First-principles data

SCAN+rVV10 predicts that a neutral Ir vacancy in TaIrSi [Pnma] (24-atom cell) has an electronic density of states near the Fermi level (within about 0.4 eV) of 0.367 states/eV per atom. PBEsol predicts that substitutional Pt on the Ni site (site 1 of 2) in monoclinic Co2 Hf3 Ni4 Si6 [C2/m, #12] (1 in 12) has an electronic density of states near the Fermi level (within about 0.4 eV) of 0.612 states/eV per atom, a spin polarization P close to the Fermi level of -3.13 %, a total spin moment m$_{s}$ of the cell of 3.524 Bohr magnetons and a maximum site-projected spin moment of 0.392 Bohr magnetons. HSE06 predicts that Pb substituting for In (9-fold site) in La5In3O [Fmmm] (1 in 12) has an electronic density of states near the Fermi level (within about 0.4 eV) of 0.650 states/eV per atom. PBEsol predicts that substitutional B on the C site (next to 3 Nb and 3 Ta) in rhombohedral C4 Nb2 Ta1 V1 [R-3m, #166] (1 in 16) (remark: doubtful: the cell isn't fully relaxed) has an electronic density of states near the Fermi level (within about 0.4 eV) of 0.409 states/eV per atom. HSE06 predicts that orthorhombic Al4 Ir1 Rh2 [Cmmm, #65] has an electronic density of states near the Fermi level (within about 0.4 eV) of 0.285 states/eV per atom, a shear modulus (VRH average) of 84.42 GPa, a modulus of elasticity (Hill average) of 220.0 GPa, a ν$_{H}$ of 0.303, a polycrystalline longitudinal sound velocity of 6.030 km s⁻¹ and a shear sound speed (polycrystalline) of 3.206 km s⁻¹. PBEsol gives a neutral vacancy on the Zn sublattice (next to 1 Ta, 5 Zn and 8 Zr) in tetragonal Ta1 Zn4 Zr5 [P4/mmm, #123] (40-atom cell) an electronic density of states near the Fermi level (within about 0.4 eV) of 0.835 states/eV per atom. PBEsol gives a neutral vacancy on the Bi sublattice (site 2 of 2) in rhombohedral Bi1 Ca3 O6 [R-3, #148] (40-atom cell) an electronic density of states near the Fermi level (within about 0.4 eV) of 0.206 states/eV per atom. HSE06 gives monoclinic Ga2 In4 P1 Sb5 [C2, #5] an electronic density of states near the Fermi level (within about 0.4 eV) of 0.455 states/eV per atom and a mixing energy relative to In$_{2}$GaSb$_{3}$ and In$_{2}$GaP$_{3}$ in the C2/m structure of -0.082 meV/atom. r2SCAN+SOC predicts that trigonal Co8 Ta3 W1 [P3m1, #156] has an electronic density of states near the Fermi level (within about 0.4 eV) of 1.363 states/eV per atom. HSE06 predicts that a neutral Hf-on-Ta antisite in monoclinic Hf1 Si6 Ta1 Zr1 [P2, #3] (36-atom cell) has an electronic density of states near the Fermi level (within about 0.4 eV) of 0.239 states/eV per atom. LDA gives Mn substituting for Cr in HfCrN [P4/nmm] (1 in 8) an electronic density of states near the Fermi level (within about 0.4 eV) of 0.537 states/eV per atom, a spin polarization P close to the Fermi level of 0.64 %, a total spin moment m$_{s}$ of the cell of 0.165 Bohr magnetons and a maximum site-projected spin moment of 0.447 Bohr magnetons. PBEsol gives a neutral Cr-on-P antisite (9-fold site) in hexagonal Cr6 Mg1 P4 [P-6m2, #187] (33-atom cell) an electronic density of states near the Fermi level (within about 0.4 eV) of 1.014 states/eV per atom, a spin polarization P close to the Fermi level of -1.63 %, a total spin moment m$_{s}$ of the cell of 1.932 Bohr magnetons and a maximum site-projected spin moment of 0.293 Bohr magnetons.